DFT results

PBE run on orthorhombic ordered W0.25Mo0.75 (Cmmm), -1.5% strain applied along the [010] axis finished: density of states within about 0.2 eV of the Fermi level = 0.604 states/eV per atom, mean Fermi velocity = 7.220 10⁵ m/s
LDA run on hexagonal STaTe (P-6m2) finished: density of states within about 0.2 eV of the Fermi level = 1.031 states/eV per atom
PBEsol run on cubic copper (Fm-3m) finished: density of states within about 0.2 eV of the Fermi level = 0.299 states/eV per atom, mean Fermi velocity = 10.92 10⁵ m/s, shear modulus (Hill average) = 58.30 GPa, Young's modulus (Hill average) = 156.4 GPa, elastic constant C11 = 204.4 GPa, elastic constant C12 = 145.0 GPa [experimental value: shear modulus = 46 GPa (99.90% pure), Young's modulus = 130 GPa (fcc, 298 K), C11 = 168.4 GPa (single crystal, 300 K, adiabatic), C12 = 121 GPa (single crystal, 300 K)]
LDA run on rhombohedral GeHfNZr (R3m), -3% strain applied along the [0001] axis finished: density of states within about 0.2 eV of the Fermi level = 0.485 states/eV per atom, mean Fermi velocity = 5.364 10⁵ m/s